DFT results

Compound & System & Theory & Remark & Result \\
\hline
interstitial H near the interface of Al2O3 on Ge(001) & 0.7 Å into the amorphous Al2O3 from interface 1, the upper (001) face of Ge against Al2O3, bonded to 1 O at charge +1, bonded to 1 O at charge -1 & HSE06 hybrid DFT & one site in one model; one charge is only metastable; includes a wider rearrangement of the stack; the H stays a proton, with its electrons on the stack's own atoms; its depth differs with its charge; this method missed its lab check & +1/0 trap level above the germanium valence band edge 1.89 eV; (+1/0) charge transition level below the CBM of Ge -1.23 eV; (+1/0) charge transition level above the VBM of amorphous Al$_{2}$O$_{3}$ 4.17 eV; energy from the +1/0 transition level up to the amorphous Al$_{2}$O$_{3}$ CBM 1.27 eV; 0/-1 trap level above the germanium valence band edge -1.10 eV; (0/-1) charge transition level below the CBM of Ge 1.76 eV \\
near-interface V_Ge at pseudomorphic Ge on the (001) face of Si & d = 3.6 Å into Ge from interface 1, 4 bonded Ge neighbours & r2SCAN meta-GGA & one site in one model; one charge is only metastable; the same calculation in HSE06 missed its lab check & 0/-1 trap level above the germanium valence band edge -0.13 eV \\
oxygen vacancy (V_O) in the vicinity of the HfO$_{2}$/Ge(001) interface & 1.1 Å into the amorphous HfO2 from interface 2, the lower (001) face of Ge against HfO2, at a site bonded to 1 Ge + 1 Hf & HSE06 hybrid DFT & one site in one model; one charge is only metastable; this method missed its lab check & -1/-2 trap level above the germanium valence band edge 1.39 eV; (-1/-2) charge transition level below the CBM of Ge -0.72 eV; (-1/-2) charge transition level above the VBM of amorphous HfO$_{2}$ 3.17 eV; energy from the -1/-2 transition level up to the amorphous HfO$_{2}$ CBM 2.39 eV \\
near-interface Ge dangling-bond defect in SiO$_{2}$/Ge(001) (three Ge neighbors) after substitution of N for the undercoordinated atom & 1.0 Å deep in Ge, measured from interface 2 & HSE06 hybrid DFT & one site in one model; one charge is only metastable; this method missed its lab check & 0/-1 trap level above the germanium valence band edge 0.70 eV; -1/-2 trap level above the germanium valence band edge 0.85 eV \\